Calculated properties

Formula; Space group; Case; Theory; Remark; Result
OH-terminated anatase TiO2(001) (4.7 terminal OH nm⁻²); -; "surface Ti atom (bonded to 6 O; 1.4 Å below the adsorbate-free surface's top heavy atom) beside intact adsorbed HfI4, adsorbed at an areal density of 0.78/nm²"; HSE06 ΔSCF on r²SCAN+rVV10 geometries; "its lab check passed, but had no case like this; the real surface's full reconstruction is left out; its calibration, in a metal, may not carry over; less sure, as electrons probably drifted into a level that the hole pulls down; less sure for a transition metal in a compound"; Ti 2p3/2 core ionization energy (relative to the vacuum level of the surface with no adsorbate, calibrated using one experimental peak) 463.21 eV
Ag at the interface of a Σ13 (431)[-111] symmetric tilt bicrystal of fcc Cu; -; substitutional at Cu site, 3.07 solute atoms/nm²; LAK + Landauer transport; "the same calculation in r2SCAN missed its lab check on pure metals' clean boundaries; may not be converged"; "solute contribution to the specific grain boundary resistance 0.028 fΩ m²; Sharvin-corrected specific resistance 0.175 fΩ m²; mean electron reflection probability 16.8 %; area-normalised Landauer conductance, G/A 0.9608 ×10¹⁵ S/m²"
aqueous cleavage of the Si-Si bond of SiH(NH2)2-SiH3 (a cluster model of silicon-rich nitride) by water; -; associative mechanism, in pure water, 3 extra water molecules treated explicitly; r²SCAN-D4/SMD//B3LYP-D4; this method missed its lab check; "ΔG(separated reactants → adduct IM3) at 25 °C -30.1 kJ mol⁻¹; Gibbs energy of the fourth transition state relative to the separated reactants (Si-Si breaks, 25 °C) 2.0 kJ/mol; ΔG_INT4 relative to infinitely separated reactants (bond cleaved, new group on the centre), 25 °C -39.6 kJ mol⁻¹; G(TS5) − G(separated reactants) for H transfer at 25 °C -41.7 kJ mol⁻¹; ΔGPC relative to isolated reactants (T = 25 °C) -128.7 kJ mol⁻¹"
reactant complex of the gas-phase abstraction Rh(MeCp)(chd) + NH2 → Rh(cyclo[CH2CHCHCHCHCH])(MeCp) + NH3; -; "doublet; chd: 1,3-cyclohexadiene"; PBE0-D3(BJ)//ωB97X-D3(BJ); not checked against measurements; enthalpy at 298 K with respect to the infinitely separated reactants -84.2 kJ mol⁻¹
PtClI(CO)2 + HI → PtI2(CO)2 + HCl (gas-phase protonolysis); -; -; transition-state theory with Eckart tunneling on CCSD(T)//ωB97X-D3(BJ); "the same calculation in ωB97M-V missed its lab check on rates; its basis overbinds saddles with such heavy atoms, so the barrier is probably too low"; "log10 of the high-pressure-limit rate constant (cm³ molecule⁻¹ s⁻¹) at 100 °C -20.7; log10 of the high-pressure-limit rate constant (cm³ molecule⁻¹ s⁻¹) at 200 °C -19.3; log10 of the high-pressure-limit rate constant (cm³ molecule⁻¹ s⁻¹) at 300 °C -18.3; log10 of the high-pressure-limit rate constant (cm³ molecule⁻¹ s⁻¹) at 400 °C -17.6"
the gas-phase dissociative electron attachment e⁻ + PMe2(NHtBu) → PMe2 + NHtBu⁻; -; -; CCSD(T)//ωB97X-D3(BJ); not checked against measurements; 0 K thermochemical threshold energy 2.45 eV
a free-standing (110) film of 6 cation layers cut from rutile (P42/mnm) TiO2; -; 2×1 cell, bare, doped with 2 Nd for Ti and 1 O vacancy per 38 Å² cell, dopants in the outermost cation layer; one-shot HSE06 on r²SCAN+rVV10 orbitals and geometries; "not checked against measurements; the k-mesh can miss a band edge; 4f levels left out"; "IP (surface near the dopants) 8.35 eV; ionization energy at the surface far from the dopants 8.26 eV"
protolytic cleavage of a ligand from Rh(CH2CHCH2)(CO)2 by CH3C(O)OH yielding Rh(CH3C(O)O)(CO)2 and CH3CHCH2 in the gas phase; -; -; transition-state theory with Eckart tunneling on PBE0-D3(BJ)//ωB97X-D3(BJ); "the same calculation in ωB97M-V missed its lab check on rates; part of the path wasn't followed, so the barrier may be higher"; "log10 of the high-pressure-limit rate constant (cm³ molecule⁻¹ s⁻¹) at 100 °C -22.4; log10 of the high-pressure-limit rate constant (cm³ molecule⁻¹ s⁻¹) at 200 °C -21.0; log10 of the high-pressure-limit rate constant (cm³ molecule⁻¹ s⁻¹) at 300 °C -20.1; log10 of the high-pressure-limit rate constant (cm³ molecule⁻¹ s⁻¹) at 400 °C -19.3"
rearranged form of α-cristobalite SiO2(101) with NH2, after replacing 4.9 NH2 per nm² by F; -; reaction NH2(surface) + HF(g) → F(surface) + NH3(g), 1.63 nm² cell; HSE06//r²SCAN+rVV10; "not checked against measurements; a rebuilt layer, which a real surface needn't reach; the surface is metastable, as it has a lower form"; "mean reaction energy between zero coverage and this coverage -0.81 eV; interval-averaged reaction energy (coverage from 3.7/nm² to the current coverage) -0.72 eV"
HfO2; Pca21; Sr on Hf's site next to Sr on Hf's site, charge 0, spin 1, about C1 symmetry, nucleus: Sr with 8 O at 2.32 to 3.02 Å, part of the defect, 2.32 Å from the atom with the most spin; PBEsol on HSE06 geometries; the electron may be partly the host's own; "nuclear quadrupole coupling constant of ⁸⁷Sr 48.6 MHz; Voronoi atomic spin population ρ 0.029 electrons"
Si vacancy near the interface of SiO2 on the (1-100) face of 4H-SiC; -; interface 2, 5.6 Å deep in SiC (4H polytype), site with C coordination number 4; HSE06 hybrid DFT; "one site in one model; a metastable level; the defect moves or rebonds away from this site; this method missed its lab check"; "thermodynamic transition level ε(0/-1) relative to the valence band maximum of amorphous SiO2 4.54 eV; trap level (0/-1) below EC of a-SiO2 2.93 eV"
amorphous In-Ga-Zn oxide (In:Ga:Zn = 1:4:1); -; "O atom (neighbours Ga at 1.83 Å (which has 5 O), Ga at 1.93 Å (6 O), Zn at 2.10 Å (4 O), Ga at 2.12 Å (5 O); 3.88 Å from the defect) at an O vacancy (charge +2; the missing O was bonded to 1 In, 1 Ga and 1 Zn; nearest metals Zn at 2.2 Å, In at 2.4 Å, Ga at 2.7 Å, Ga at 3.2 Å and Ga at 3.8 Å)"; r²SCAN with a full core hole; "such values missed their lab check; a learned potential made the glass"; "chemical shift of the O K absorption edge onset vs. the same atom with the defect absent 0.23 eV; shift of the intensity-weighted mean energy of the O K-edge absorption vs. the same atom with the defect absent 0.16 eV"
rhombohedral lanthanum aluminum oxide; R-3c, #167; Fe interstitial (Fe_i), using elemental reference phases for the atomic chemical potentials; HSE06 hybrid DFT; "a lower state may be missing; a hybrid suits this metal reservoir poorly; not checked against measurements"; "formation energy ΔEf with the Fermi level at the center of the bandgap 4.74 eV; favoured charge state with the Fermi energy at the middle of the band gap 2 e; E_form at the VBM (q = +3) -2.39 eV; E_form at the VBM (q = +2) -0.74 eV; E_form at the VBM (q = +1) 2.25 eV; E_form at the VBM (q = 0) 6.10 eV"
palladium diffusion along the Σ5 (310)[001] symmetric tilt grain boundary in fcc rhodium; -; -; DFT (PBEsol); "the same calculation in r2SCAN missed its lab check; may depend on the cell's width"; "Pd interstitial(cy) migration barrier along [001] 0.58 eV; Pd interstitial(cy) migration barrier along [1-30] 0.73 eV"
rutile tin(IV) oxide; -; N-Nb pair (N_O–Nb_Sn), ground-state structure at each charge state q; DD-r²SCAN; not checked against measurements; "lowest principal value of the force dipole tensor at defect charge q = 0 (positive when it dilates the crystal) -1.1 eV; intermediate principal elastic dipole component, charge 0 (sign convention: positive = expansive) -0.2 eV; maximum eigenvalue of the elastic dipole tensor Pij for q = 0 (positive = expansive) 2.7 eV"
fifth transition state in the aqueous cleavage of the Si-N bond of Si(NH2)2F-N(SiH3)2 (a cluster model of silicon nitride) by H3PO4 with H3O⁺; -; "3 further explicit waters, etchant at 1 mol/L, its parts already together, associative path; at this point: 2 H transfers"; ωB97M-V/SMD//B3LYP-D4; -; "bond order (Wiberg) of the Si–N linkage to the departing fragment 0.59; IAO partial charge of the central Si 1.78 e; leaving N atom charge (IAO) -1.28 e"
AlN(10-10) with NH2 and H coadsorbed one per site on all first-layer Al and N atoms respectively; -; "band of the Al-N stretch of NH2 bonded to Al (mixed with the rock of NH2 bonded to Al; motion of the slab's own bonds; 4 modes per cell) at the reacting site before the step N-H* + Hf(NEtMe)4 → N-Hf(NEtMe)3* + HNEtMe, cell area 0.9 nm²"; DFT (PBEsol); not checked against measurements; IR intensity per cell with the field normal to the surface 60 km/mol
4H-carborundum; P63mc, #186; Mg-Mg pair (Mg_Si–Mg_Si), 4H polytype, charge +1, spin 5/2, on the hexagonal site of Si and the quasi-cubic site of Si, about Cs symmetry, nucleus: C with 3 Si at 1.84 to 1.85 Å and 1 Mg at 2.11 Å, 3.26 Å from the atom with the most spin; PBEsol on HSE06 geometries; not a gapped ground state in this method; "isotropic ¹³C hyperfine coupling constant 4.42 MHz; anisotropic ¹³C HFC A_aniso (A∥ = A_iso + 2A_aniso) 4.10 MHz; Voronoi atomic spin population ρ 0.253 electrons"
HCOO adsorbed on Mo(110) precovered with 2.9 (CH3)3CN per nm²; -; 1.75 nm² cell; rev-vdW-DF2; this method missed its lab check on clean surfaces; formation energy w.r.t. H2O(g) + CH4(g) + H2(g) 0.01 eV
baddeleyite (zirconium oxide); -; C-N pair (C_O–N_O), charge 0, spin 1/2, on the O site with 4 Zr at a mean 2.21 Å and the O site with 3 Zr at a mean 2.09 Å, about C1 symmetry, nucleus: Zr with 5 O at 2.03 to 2.46 Å, 1 C at 2.13 Å and 1 N at 2.15 Å, 2.15 Å from the atom with the most spin; r²SCAN on HSE06 geometries; this charge is never the stable one; "⁹¹Zr quadrupole coupling constant CQ -56.1 MHz; Voronoi atomic spin population ρ 0.013 electrons"
chd adsorbed on Ir(111) precovered with 1.9 hfac per nm²; -; 1.61 nm² cell, chd: 1,3-cyclohexadiene, hfac: hexafluoroacetylacetonate; rev-vdW-DF2; this method missed its lab check on clean surfaces; energy of adsorption (negative = exothermic) -2.50 eV
vanadium aluminium carbide (V2AlC); P63/mmc, #194; Zr diffusion via vacancies, on the Al sublattice, in a pair with one Al vacancy; r2SCAN meta-GGA; "this method missed its lab check; an upper bound"; extrinsic diffusion activation energy (fixed vacancy concentration) 0.89 eV
the aqueous cleavage of the Si-Cl bond of Si(SiH3)3-Cl (a cluster model of silicon after a halogen's etch) by HF2⁻; -; 1 further explicit water, etchant at 1 mol/L, associative path; LC-ωPBE-D3(BJ)/SMD//B3LYP-D4; "this method missed its lab check; the change with temperature is unreliable; with so few waters the barrier may be far off"; per-bond log10 TST rate (rate in s⁻¹) for 1 M etchant at T = 80 °C 7.7
RhSi; P213; B20 structure, in shear on (001) along [110], other stresses relaxed; r2SCAN meta-GGA; -; small-strain shear modulus 103 GPa